DFT results

We ran r2SCAN+rVV10 on tetragonal KNaV2N4 (I-4) and found that its volume per atom is 15 A^3/atom.